Crystal	Space group	System	Method	Remark	Equilibrium activation energy of diffusion by V vacancies, from its most stable site (V-rich) [eV]	Equilibrium activation energy of diffusion by V vacancies, from its most stable site (N-rich) [eV]
VN	P-6m2	dissolved Y, rich limits set by the pure elements or spontaneous vacancies, ignoring other compounds	DFT-r2SCAN	this method missed its lab check; a structure wasn't relaxed in its final electronic state; this route is in doubt	6.14	3.43